Compound & Space group & System & Method & Result \\
\hline
AgInW$_{2}$O$_{8}$ & P2/c, no. 13 & neutral In vacancy (VIn), In-rich limit & r²SCAN & unrelaxed formation energy 8.48 eV \\
Heusler Ir$_{2}$MnGa & - & neutral Ir vacancy (VIr), Ir-rich limit & r²SCAN & unrelaxed formation energy 1.06 eV; change of net moment 0.0 μB \\
Ca2Pd2Ga & C2/c & neutral Ga vacancy, Ga-rich & r²SCAN & unrelaxed formation energy 2.44 eV; change of net moment 0.0 μB \\
In3GaO6 & Ia-3 & neutral In vacancy, In-rich & r²SCAN & unrelaxed formation energy 9.89 eV; change of net moment 1 μB \\
Ti10Ga6C & P-31m & neutral Ga vacancy, Ga-rich & r²SCAN & unrelaxed formation energy 3.25 eV; change of net moment 0.0 μB \\
Gd$_{3}$YO$_{6}$ & R-3, no. 148 & neutral Gd vacancy (VGd), Gd-rich limit & r²SCAN & unrelaxed formation energy 15.11 eV; change of net moment 6 μB \\
Mg$_{2}$C & Fm-3m, no. 225 & neutral Mg vacancy (VMg), Mg-rich limit & r²SCAN & unrelaxed formation energy 3.79 eV; change of net moment 0.0 μB \\
TlNbOBr$_{4}$ & C2, no. 5 & neutral Nb vacancy (VNb), Nb-rich limit & r2SCAN+rVV10 & unrelaxed formation energy 14.73 eV \\
La4Pt2Ag5 & P2/m & neutral Pt vacancy, Pt-rich & r²SCAN & unrelaxed formation energy 2.51 eV; change of net moment 0.0 μB \\
PtTe & R-3m, no. 166 & neutral Pt vacancy (VPt), Pt-rich limit & r2SCAN+rVV10 & unrelaxed formation energy 2.39 eV; change of net moment 0.0 μB \\
Mg$_{2}$Co$_{2}$AgZn$_{5}$ & P4/mbm, no. 127 & neutral Mg vacancy (VMg), Mg-rich limit & r²SCAN & unrelaxed formation energy 1.71 eV; change of net moment 1.4 μB \\
Ti$_{4}$CN$_{3}$ & P2/c, no. 13 & neutral N vacancy (VN), 2f site (0.5, 0.87, 0.25), under N-rich conditions & r²SCAN & unrelaxed formation energy 3.36 eV; change of net moment 0.0 μB \\